Calculated properties

orthorhombic Ca₃Ag₃P (Cmcm, No. 63) / r2SCAN meta-GGA / free-carrier plasma energy without interband screening: 2.91 eV / lowest bare plasma energy over all polarisations: 1.07 eV / energy of the lowest-lying plasmon: 8.82 eV / localized surface plasmon resonance quality factor −ε1/ε2 at 633 nm: 0.03 / solar energy absorption of an opaque layer: 45 % / visible light transmission (VLT) through a 10 nm film: 37 %
orthorhombic Sc₃ZnO (Cmcm, No. 63) / r2SCAN meta-GGA / free-carrier plasma energy without interband screening: 2.42 eV / lowest bare plasma energy over all polarisations: 1.00 eV / energy of the lowest-lying plasmon: 7.89 eV / localized surface plasmon resonance quality factor −ε1/ε2 at 633 nm: 0.07 / solar energy absorption of an opaque layer: 48 % / visible light transmission (VLT) through a 10 nm film: 36 %
monoclinic La₃Rh₂Ge₄ (C2/m, No. 12) / r2SCAN meta-GGA / free-carrier plasma energy without interband screening: 2.92 eV / lowest bare plasma energy over all polarisations: 2.05 eV / energy of the lowest-lying plasmon: 13.57 eV / solar energy absorption of an opaque layer: 48 % / visible light transmission (VLT) through a 10 nm film: 30 % / spectral extent of optical hyperbolicity: 0.00 eV
CaIrZnSi2 (I-4m2) / r2SCAN meta-GGA / free-carrier plasma energy without interband screening: 4.48 eV / lowest bare plasma energy over all polarisations: 4.10 eV / energy of the lowest-lying plasmon: 16.83 eV / localized surface plasmon resonance quality factor −ε1/ε2 at 633 nm: 0.17 / solar energy absorption of an opaque layer: 44 % / visible light transmission (VLT) through a 10 nm film: 39 %
cubic Ca₃Co₄P₄ (I4̄3m, No. 217) / r2SCAN meta-GGA / free-carrier plasma energy without interband screening: 2.28 eV / energy of the lowest-lying plasmon: 17.92 eV / solar energy absorption of an opaque layer: 49 % / visible light transmission (VLT) through a 10 nm film: 29 % / average interband contribution to Im(ε) in the 800–2500 nm range: 26
ErBe13 (Fm-3c) / r2SCAN meta-GGA / free-carrier plasma energy without interband screening: 4.25 eV / energy of the lowest-lying plasmon: 17.81 eV / solar energy absorption of an opaque layer: 46 % / visible light transmission (VLT) through a 10 nm film: 27 % / average interband contribution to Im(ε) in the 800–2500 nm range: 18
cubic LaAgZnAl (F4̄3m, No. 216) / r2SCAN meta-GGA / free-carrier plasma energy without interband screening: 5.41 eV / energy of the lowest-lying plasmon: 12.76 eV / onset of interband transitions: 0.43 eV / localized surface plasmon resonance quality factor −ε1/ε2 at 633 nm: 0.65 / solar energy absorption of an opaque layer: 38 % / visible light transmission (VLT) through a 10 nm film: 27 %
hexagonal Lu₃Ni₈Al (P6₃/mmc, No. 194) / r2SCAN meta-GGA / free-carrier plasma energy without interband screening: 2.44 eV / lowest bare plasma energy over all polarisations: 2.10 eV / energy of the lowest-lying plasmon: 14.09 eV / localized surface plasmon resonance quality factor −ε1/ε2 at 633 nm: 0.26 / solar energy absorption of an opaque layer: 37 % / visible light transmission (VLT) through a 10 nm film: 22 %
tetragonal Ba₄AuIn₂ (I4/mmm, No. 139) / r2SCAN meta-GGA / free-carrier plasma energy without interband screening: 2.62 eV / lowest bare plasma energy over all polarisations: 1.67 eV / energy of the lowest-lying plasmon: 8.69 eV / localized surface plasmon resonance quality factor −ε1/ε2 at 633 nm: 0.48 / solar energy absorption of an opaque layer: 43 % / visible light transmission (VLT) through a 10 nm film: 43 %
cubic AgInGaBi (F4̄3m, No. 216) / r2SCAN meta-GGA / free-carrier plasma energy without interband screening: 4.50 eV / energy of the lowest-lying plasmon: 11.21 eV / localized surface plasmon resonance quality factor −ε1/ε2 at 633 nm: 0.88 / solar energy absorption of an opaque layer: 21 % / visible light transmission (VLT) through a 10 nm film: 8 % / average interband contribution to Im(ε) in the 800–2500 nm range: 93
hexagonal CaCo₃Ge₂ (P6/mmm, No. 191) / r2SCAN meta-GGA / free-carrier plasma energy without interband screening: 3.26 eV / lowest bare plasma energy over all polarisations: 2.65 eV / energy of the lowest-lying plasmon: 17.02 eV / localized surface plasmon resonance quality factor −ε1/ε2 at 633 nm: 0.10 / solar energy absorption of an opaque layer: 44 % / visible light transmission (VLT) through a 10 nm film: 33 %
monoclinic TaRh₆Pt₂ (C2/m, No. 12) / r2SCAN meta-GGA / free-carrier plasma energy without interband screening: 4.23 eV / lowest bare plasma energy over all polarisations: 4.06 eV / localized surface plasmon resonance quality factor −ε1/ε2 at 633 nm: 0.61 / solar energy absorption of an opaque layer: 25 % / visible light transmission (VLT) through a 10 nm film: 13 % / spectral extent of optical hyperbolicity: 0.00 eV
orthorhombic W₃IrB₃ (Cmcm, No. 63) / r2SCAN meta-GGA / free-carrier plasma energy without interband screening: 4.02 eV / lowest bare plasma energy over all polarisations: 3.63 eV / localized surface plasmon resonance quality factor −ε1/ε2 at 633 nm: 0.03 / solar energy absorption of an opaque layer: 37 % / visible light transmission (VLT) through a 10 nm film: 16 % / spectral extent of optical hyperbolicity: 0.00 eV
TiCu3Ga (Cmcm) / r2SCAN meta-GGA / free-carrier plasma energy without interband screening: 3.92 eV / lowest bare plasma energy over all polarisations: 3.22 eV / energy of the lowest-lying plasmon: 14.78 eV / solar energy absorption of an opaque layer: 47 % / visible light transmission (VLT) through a 10 nm film: 30 % / spectral extent of optical hyperbolicity: 0.00 eV
tetragonal HfZr₃Cu₂ (P4/mmm, No. 123) / r2SCAN meta-GGA / free-carrier plasma energy without interband screening: 3.64 eV / lowest bare plasma energy over all polarisations: 3.09 eV / energy of the lowest-lying plasmon: 16.06 eV / localized surface plasmon resonance quality factor −ε1/ε2 at 633 nm: 0.29 / solar energy absorption of an opaque layer: 39 % / visible light transmission (VLT) through a 10 nm film: 26 %
MgMo6S8 (R-3) / r2SCAN meta-GGA / free-carrier plasma energy without interband screening: 1.75 eV / lowest bare plasma energy over all polarisations: 1.66 eV / energy of the lowest-lying plasmon: 21.88 eV / solar energy absorption of an opaque layer: 61 % / visible light transmission (VLT) through a 10 nm film: 27 % / spectral extent of optical hyperbolicity: 0.00 eV
tetragonal La₂SnSe (I4₁/amd, No. 141) / r2SCAN+rVV10 / free-carrier plasma energy without interband screening: 1.55 eV / energy of the lowest-lying plasmon: 11.75 eV / solar energy absorption of an opaque layer: 60 % / visible light transmission (VLT) through a 10 nm film: 42 % / spectral extent of optical hyperbolicity: 0.00 eV / average interband contribution to Im(ε) in the 800–2500 nm range: 17
orthorhombic Rh₃Pd₂Ga₃ (Immm, No. 71) / r2SCAN meta-GGA / free-carrier plasma energy without interband screening: 4.01 eV / lowest bare plasma energy over all polarisations: 3.56 eV / energy of the lowest-lying plasmon: 18.92 eV / localized surface plasmon resonance quality factor −ε1/ε2 at 633 nm: 0.24 / solar energy absorption of an opaque layer: 39 % / visible light transmission (VLT) through a 10 nm film: 25 %
orthorhombic RuPdZnGa (Pmmm, No. 47) / r2SCAN meta-GGA / free-carrier plasma energy without interband screening: 5.14 eV / lowest bare plasma energy over all polarisations: 4.11 eV / energy of the lowest-lying plasmon: 19.44 eV / solar energy absorption of an opaque layer: 45 % / visible light transmission (VLT) through a 10 nm film: 25 % / spectral extent of optical hyperbolicity: 0.00 eV
Eu2CdZn (P4/mmm) / r2SCAN meta-GGA / free-carrier plasma energy without interband screening: 3.33 eV / energy of the lowest-lying plasmon: 8.86 eV / localized surface plasmon resonance quality factor −ε1/ε2 at 633 nm: 0.30 / solar energy absorption of an opaque layer: 41 % / visible light transmission (VLT) through a 10 nm film: 39 % / spectral extent of optical hyperbolicity: 0.00 eV
WMo8 (I4/mmm) / r2SCAN meta-GGA / free-carrier plasma energy without interband screening: 8.13 eV / lowest bare plasma energy over all polarisations: 8.07 eV / energy of the lowest-lying plasmon: 11.13 eV / solar energy absorption of an opaque layer: 34 % / visible light transmission (VLT) through a 10 nm film: 14 % / spectral extent of optical hyperbolicity: 0.00 eV
RbEuS2 (R-3m) / r2SCAN+rVV10 / free-carrier plasma energy without interband screening: 1.22 eV / lowest bare plasma energy over all polarisations: 0.33 eV / energy of the lowest-lying plasmon: 9.44 eV / solar energy absorption of an opaque layer: 85 % / visible light transmission (VLT) through a 10 nm film: 86 % / spectral extent of optical hyperbolicity: 0.15 eV
tetragonal Co₅Ge₇ (I4mm, No. 107) / r2SCAN meta-GGA / free-carrier plasma energy without interband screening: 2.46 eV / lowest bare plasma energy over all polarisations: 1.90 eV / energy of the lowest-lying plasmon: 19.77 eV / solar energy absorption of an opaque layer: 49 % / visible light transmission (VLT) through a 10 nm film: 24 % / spectral extent of optical hyperbolicity: 0.01 eV
Nd2MgCu2 (P4/mbm) / r2SCAN meta-GGA / free-carrier plasma energy without interband screening: 3.34 eV / energy of the lowest-lying plasmon: 11.90 eV / localized surface plasmon resonance quality factor −ε1/ε2 at 633 nm: 0.42 / solar energy absorption of an opaque layer: 37 % / visible light transmission (VLT) through a 10 nm film: 36 % / spectral extent of optical hyperbolicity: 0.00 eV